First-principles data

At the DFT-r2SCAN level, Ag4SF (P-1) shows an electron effective mass along a direction 18° from [11−1] of 0.25 m_0, an electron effective mass along a direction 12° from [1−10] of 0.42 m_0 and an electron effective mass along a direction 12° from [011] of 1.4 m_0.
At the r2SCAN+U level, La2FePdO6 (C2/m) shows a conduction-band effective mass at 3° from the c axis of 0.44 m_0, a me* along b of 0.80 m_0 and an electron effective mass m* along a direction tilted 3° from the reciprocal axis a* of 21 m_0.
At the DFT-r2SCAN level, KBa4(BO3)3 (Ama2) shows an electron effective mass along the a axis of 0.54 m_0, a me* along b of 0.55 m_0 and an effective electron mass in the c direction of 0.72 m_0.
At the r2SCAN+rVV10 level, C7H8N2OS (P21/c) shows an effective mass of electrons at an angle of 10° to the crystallographic a axis of 4.7 m_0, a me* along b of 12 m_0 and an effective mass of electrons at an angle of 10° to the normal of the ab plane of 22 m_0.
According to DFT-r2SCAN, BiMgTaO5 (Pbca) has an effective electron mass in the c direction of 0.71 m_0, a me* along b of 1.2 m_0 and an electron effective mass along the a axis of 1.5 m_0.
At the r2SCAN+rVV10 level, Cs3La2NpSe6 (C2/m) shows an electron effective mass m* along a direction tilted 7° from the reciprocal axis a* of 0.56 m_0, a me* along b of 0.57 m_0 and a conduction-band effective mass at 7° from the c axis of 0.64 m_0.
According to r2SCAN+U, Li4CoF6 (Cmcm) has an electron effective mass along the a axis of 18 m_0.
According to DFT-r2SCAN, La3AsO3 (C2/m) has an effective mass of electrons at an angle of 3° to the normal of the ab plane of 0.89 m_0, an effective mass of electrons at an angle of 3° to the crystallographic a axis of 1.6 m_0 and a me* along b of 2.3 m_0.
According to r2SCAN+rVV10, C10H20O6 (P21) has a me* along b of 0.98 m_0 and an electron effective mass along the a axis of 1.2 m_0.
At the r2SCAN+rVV10 level, C14H11BrClNO (P-1) shows an electron effective mass along a direction 4° from [1−11] of 1.7 m_0 and an electron effective mass along a direction 27° from [11−1] of 6.8 m_0.
According to DFT-r2SCAN, BaCa(CO3)2 (C2/c) has an effective mass of electrons at an angle of 17° to the normal of the ab plane of 1.7 m_0, an effective mass of electrons at an angle of 17° to the crystallographic a axis of 2.5 m_0 and a me* along b of 4.7 m_0.
According to DFT-r2SCAN, BaSrW2O8 (I-4m2) has an ab-plane effective electron mass of 1.2 m_0 and an effective electron mass in the c direction of 1.1 m_0.
According to DFT-r2SCAN, SrMg2N2 (P-3m1) has an ab-plane effective electron mass of 0.36 m_0 and an effective electron mass in the c direction of 0.49 m_0.
At the DFT-r2SCAN level, K2ThMo3O12 (C2/c) shows an effective electron mass in the c direction of 2.4 m_0 and a conduction-band effective mass along the bc-plane normal of 38 m_0.
According to DFT-r2SCAN, Li2CdHfF8 (I-4) has an ab-plane effective electron mass of 0.74 m_0 and an effective electron mass in the c direction of 0.80 m_0.
At the r2SCAN+U level, Rb2U3NbO12 (C2/m) shows a me* along b of 11 m_0.